With r2SCAN ΔSCF on r2SCAN+rVV10 geometries, we obtain for a Ti atom (bonded to 4 Cl, and to Co and 2 Si of the surface) of intact adsorbed TiCl4 on uncovered (111) face of CoSi₂ with a terminal silicon–cobalt–silicon trilayer (θ = 0.91 nm⁻²) (remark: its lab check passed, but had no case like this; its calibration, in a metal, may not carry over; at best metastable, as a reacted form is lower; less sure for a transition metal in a compound) a Ti 2p3/2 core-electron binding energy (CEBE) from EF on a scale anchored to one measured line of 455.33 eV.
Calculations on CCCCC(ads) → CCC(ads) + C2(ads) on Si-terminated t-MoSi₂(112) with optB88-vdW//rev-vdW-DF2 (remark: the same calculation in rev-vdW-DF2 missed its lab check; the surface itself rearranges) yield an activation energy from the adsorbed reactant of 1.98 eV.